Crystal, Symmetry, System, Method, Remark, Result
OH-terminated a-MoO3 (4.1 OH/nm²) as a model for molybdenum native oxide, -, "reaction O-H* + Mo(NtBu)2(NMe2)2 → O-Mo(NtBu)2(NMe2)* + HNMe2 (Mo(NtBu)2(NMe2)2 = bis(tert-butylimido)bis(dimethylamido)molybdenum), 1.46 nm² cell", rev-vdW-DF2//r2SCAN+rVV10, not checked against measurements; one patch of a glass that a learned potential made, reaction energy (from the separated reactants to the adsorbed products) -1.95 eV; reaction energy (from the separated reactants to the separated products) -1.23 eV; desorption energy of the gaseous product 0.72 eV
isolated system of one neutral arsenic atom and one neutral thallium atom, -, "lowest electronic state found, spin-unrestricted", scalar-relativistic r2SCAN, -, net number of unpaired spins (0.35 Å apart) 2; net number of unpaired spins (0.45 Å apart) 2; net number of unpaired spins (0.5 Å apart) 2; net number of unpaired spins (0.6 Å apart) 2; net number of unpaired spins (0.7 Å apart) 2; net number of unpaired spins (0.8 Å apart) 0.00
monoclinic HfO2(-111) ALD starting surface with 2.3 terminal hydroxyls and 2.3 bridging hydroxyls (OH) per nm², -, "reaction O-H* + MoF6 → O-MoF5* + HF (first ligand exchange), 1.31 nm² cell", RPBE//r2SCAN+rVV10, not checked against measurements; other bonds change too, "adsorption energy before reaction (negative if bound) -0.24 eV; reaction energy (from the separated reactants to the separated products) -1.20 eV; reaction energy (from the separated reactants to the adsorbed products, before desorption) -0.52 eV"
NiAl(110) (clean surface), -, "Cl atom (bonded to Al and 2 Ni of the surface) of reacted SOCl2 (split into OS (on Al and Ni) and 2 × Cl (on Al and Ni)), coverage 1.08 per nm²", r2SCAN ΔSCF on r2SCAN+rVV10 geometries, "its lab check passed, but had no case like this; other products may be lower", "core-level Cl 2p3/2 binding energy (from the Fermi level, calibrated to one measured line) 198.85 eV"
Ga-Zn-O in the amorphous phase (Ga:Zn at. ratio 2:1), -, "Ga atom (bonded to 4 O at 1.80 to 1.90 Å), defect-free, quenched sample 2", DFT (r2SCAN), such values missed their lab check; a learned potential made the glass, quadrupole coupling C_Q of ⁷¹Ga -16.0 MHz; field-gradient asymmetry η 0.65
c-Si, -, "Au_Si-B_Si, charge 0, spin 1, about C1 symmetry, nucleus: Si with 4 Si at 2.35 to 2.39 Å, 3.6 Å from the atom with the most spin, mean of 2 alike", DD-PBE0 on HSE06 geometries, the ground state is unsure, net spin on the atom (in its Voronoi cell) 0.047 electrons
W in place of Ga with additional F near the interface of amorphous SiO2 atop amorphous InGaZnO4 in model 2, -, 2.5 Å into the amorphous InGaZnO4 from interface 1, hybrid DFT (HSE06), one site in one model; this method missed its lab check, isotropic W-183 hyperfine coupling of the atom with the most spin (charge state +1) -72.3 MHz
CoSi2, "Fm-3m, cubic", "free-standing 0.61 nm thick (111) film, 6 atomic layers, both faces Si-terminated and cut 0.77 Å above the next Co layer, with 8.2 F atoms/nm² adsorbed in an ordered layer on the top face, 300 K, current along [1-21]", PBEsol on rescaled r2SCAN geometries, not checked against measurements, ballistic conductance per width 4.39 G₀/nm; ballistic conductance per cross-sectional area 0.555 ×10¹⁵ S/m²; ratio to the bulk's ballistic conductance per area 0.677; ratio to the bulk's conductivity (at the same constant relaxation time) 0.630; ratio to the clean film's ballistic conductance (along the same crystal direction) 0.538
TaRhGe, "Pnma, orthorhombic", "r2SCAN structure, axes b < a < c", DFT-PBEsol, -, mean Fermi velocity 2.86 ×10⁵ m/s
the gas-phase oxidative addition Ru(CH2CHCHCH2)(CO)2 + HCl → RuH(CH2CHCHCH2)Cl(CO)2, -, -, ωB97M-V//ωB97X-D3(BJ), "this method missed its lab check on activation energies; part of the path wasn't followed, so the barrier may be higher", "activation enthalpy at 298 K (from separated reactants, singlet path) -23.9 kJ/mol"
amorphous fluorinated silicon oxide (SiOF) with 7 at.% fluorine (simulation cell Si36F8O68), -, "one Xe atom, at one cell's bottleneck, centred 2.28 Å from the nearest atom of the undisturbed glass, closest contact Xe to O 3.02 Å", r2SCAN+rVV10, not checked against measurements; the glass is a bond-switching model, "barrier to permeation (highest point of the easiest path through the glass, relative to the free gas) 0.88 eV; barrier to diffusion (highest point of the easiest path through the glass, relative to the lowest site) 1.25 eV; zero-point correction to the barrier to permeation 0.01 eV"
gas-phase reaction CH3CHCO → CH3CH + CO, -, -, r2SCAN-D4//PBE0-D3(BJ), not checked against measurements, reaction enthalpy at 298 K 313.9 kJ/mol
gaseous CCl3O, -, name: trichloromethoxy radical, ωB97M-V//ωB97X-D3(BJ), -, change in the cation's energy on relaxing from the neutral's geometry (the cation is in loosely held pieces) -3.28 eV; change in the anion's energy on relaxing from the neutral's geometry -1.07 eV
TiSi2O6 glass, -, "one H2 molecule, at one cell's bottleneck, in a ring of 1 Ti, 7 Si and 8 O atoms, centred 1.78 Å from the nearest atom of the undisturbed glass, closest contact H to O 2.24 Å", r2SCAN on r2SCAN+rVV10 geometries, not checked against measurements; a learned potential made the glass, "barrier to permeation (highest point of the easiest path through the glass, relative to the free gas) 0.43 eV; barrier to diffusion (highest point of the easiest path through the glass, relative to the lowest site) 0.49 eV"
N interstitial at the coincidence-site-lattice interface between tetragonal MoSi2(110) and Ti-terminated TiN(111), -, "one solute atom per 0.71 nm², matched at 4:9 surface cells, rotated by 0.1°, TiN strained by 0.9% and 0.6%", RPBE, "the same calculation in r2SCAN missed its lab check; an idealized interface, with no sites tried inside the TiN; the conductor would break within itself first", Rice-Wang change in the work of separation per solute atom (negative if embrittling) (solute on the MoSi2 fracture surface) -0.84 eV
In-Ga-O in the amorphous phase (In:Ga at. ratio 3:1), -, "O atom (bonded to 4 In; to 3 In without the defect; 3.51 Å from the defect) at interstitial H (charge +1; as a hydroxyl; nearest metals In at 2.7 Å, In at 2.8 Å, In at 2.8 Å, In at 3.0 Å and In at 3.0 Å)", DFT (r2SCAN), "not checked against measurements; a learned potential made the glass; includes a lasting rearrangement of the glass; without the cell's charged background, about 0.2 eV higher per unit of positive charge; with the core hole its sign may differ", initial-state O 1s binding-energy shift (relative to its element's mean in the defect-free film) 0.55 eV; initial-state O 1s binding-energy shift (relative to the same atom without the defect) 0.95 eV
"aqueous conversion of [TiO(C2H3O2)(H2O)4]⁺ (distorted pentagonal bipyramidal, singlet, ligand bound by 2 carboxyl O) to [TiO(C2H4O2)(OH)(H2O)3]⁺ (octahedral, singlet, ligand bound by 1 carboxyl O, protonated at carboxyl O)", -, "balanced by liquid water; ligand, in any protonation state: acetate", ωB97M-V/SMD//B3LYP-D4 with no outer waters, not checked against measurements, standard Gibbs energy change at 25 °C 9.3 kJ/mol
the reactant complex of the gas-phase ligand exchange AlCl3 + Si2H6 → AlHCl2 + SiH3SiH2Cl, -, singlet, ωB97X-D3(BJ), -, Al-Cl distance (bond that the reaction breaks) 2.09 Å; Al-Cl Mayer bond order (bond that the reaction breaks) 1.17; Si-H distance (bond that the reaction breaks) 1.52 Å; Si-H Mayer bond order (bond that the reaction breaks) 0.68; Al-H distance (bond that the reaction forms) 1.85 Å; Al-H Mayer bond order (bond that the reaction forms) 0.27
alpha-quartz SiO2, P3221, "N on O's site next to interstitial Cu, charge -1, spin 1/2, about C1 symmetry, nucleus: O with 2 Si at 1.60 to 1.71 Å, 2.74 Å from the atom with the most spin", hybrid DFT (HSE06), this charge is never the stable one, net p spin on the atom (in its PAW sphere) 0.099 electrons
Si2Cl6 on a Ge(100)-(2×1) slab whose dimer atoms each carry one Cl, -, "coverage 0.78 per nm², intact", HSE06-D3//r2SCAN+rVV10, not checked against measurements, adsorption energy (negative if bound) -0.50 eV
Al(N(CH3)2)(Me-amd)(ads) → Al(N(CH3)2)(ads) + Me-amd(ads) on CoAl(110) (Al/Co termination), -, "Me-amd: N,N'-dimethylacetamidinate", optB88-vdW//rev-vdW-DF2, this method puts whole depositions too far uphill, reaction energy (each species adsorbed separately) 0.35 eV
wurtzite ZnO with Ca on 25% of the cation sites, -, "stress-free, one quasi-random Zn36Ca12O48 cell, single domain", r2SCAN+rVV10, not checked against measurements, elastic constant C11 172 GPa; elastic constant C12 117 GPa; elastic constant C13 102 GPa; elastic constant C33 136 GPa; elastic constant C44 34 GPa
the reaction cyclo[CH(SiI2)CHCHCHCH]* → cyclo[CH(SiI)CHCHCHCH]* + I* on Si-terminated IrSi(011) (axes b < a < c), -, -, RPBE//rev-vdW-DF2, -, activation barrier from the adsorbed reactant 0.06 eV
gas-phase dissociative ionization e⁻ + Me2SO2 → CH3SO2⁺ + CH3 + 2 e⁻, -, parent molecule: dimethyl sulfone, ωB97M-V//ωB97X-D3(BJ), not checked against measurements, thermochemical threshold energy at 0 K 11.75 eV
aqueous oxidation of the Si-Si bond of SiH-Si across the dimer of a nine-atom cage cut from Si(100) and capped with H (a cluster model of silicon) by HO2⁻, -, "3 further explicit waters, etchant at 1 mol/L, multistep oxidation", LC-ωPBE-D3(BJ)/SMD//B3LYP-D4, this method missed its lab check; the change with temperature is unreliable, "log10 of the Eyring rate per bond in s⁻¹ (80 °C, 1 mol/L of etchant) 1.2"
gas-phase ion-pair formation e⁻ + Ga(Me-amd) → Ga⁺ + Me-amd⁻ + e⁻, -, "Me-amd: N,N'-dimethylacetamidinato", B2GP-PLYP-D3(BJ)//ωB97X-D3(BJ), not checked against measurements, thermochemical threshold energy at 0 K 8.00 eV
CHCHCHCHC on N/Ti-terminated TiN(100), -, -, rev-vdW-DF2, this method missed its lab check, formation energy (against CH4(g) and H2(g)) 7.67 eV
fragmentation of an isolated FeCl2(CO)3 molecule into FeCl2(CO)2⁻ and CO upon electron attachment, -, -, r2SCAN-D4//ωB97X-D3(BJ), not checked against measurements; a ground state's spin is unsure, thermochemical threshold energy at 0 K -2.88 eV
the reactant complex of the gas-phase ligand exchange WOCl4 + AlH(CH3)2 → WH(O)Cl3 + Al(CH3)2Cl, -, singlet, PBE0-D3(BJ)//ωB97X-D3(BJ), not checked against measurements, enthalpy at 298 K relative to the separated reactants -105.6 kJ/mol
clean 2×1-reconstructed Si(001) surface with one C atom at the nearest like surface site to which the reaction site is not bonded, -, "reaction Si2H6(g) → Si2H5* + H* (dissociative adsorption) at the two atoms of one dimer (bare Si and bare Si), 2.36 nm² cell", transition-state theory on r2SCAN+rVV10, this method missed its lab check on barriers, "log10 of the rate constant of crossing the barrier in s⁻¹ (from the adsorbed state, 800 °C) 11.5; log10 of the rate constant of crossing the barrier in s⁻¹ (from the adsorbed state, 1000 °C) 11.6"
"amorphous mixed oxide of indium, gallium and zinc in the atomic proportions 3:1:2", -, "O atom (bonded to 2 In, 1 Ga and 1 Zn; 3.88 Å from the defect) at interstitial H (charge +1; as a hydroxyl; nearest metals In at 2.4 Å, In at 2.6 Å, In at 2.8 Å, In at 2.9 Å and In at 3.4 Å)", DFT (r2SCAN), such values missed their lab check; a learned potential made the glass, quadrupole coupling C_Q of ¹⁷O 2.62 MHz; field-gradient asymmetry η 0.15
a-InGaZnO4 cooled at a rate of 3 × 10¹² K/s, -, "Ga atom (bonded to 4 O; to 5 O without the defect; 3.13 Å from the defect) at an O vacancy (charge +2; the missing O was bonded to 1 In, 1 Ga and 2 Zn; nearest metals Zn at 1.8 Å, Zn at 1.8 Å, Ga at 2.7 Å, In at 3.0 Å and Zn at 3.0 Å)", LAK on r2SCAN geometries, such values missed their lab check; a learned potential made the glass; includes a lasting rearrangement of the glass, quadrupole coupling C_Q of ⁷¹Ga 20.3 MHz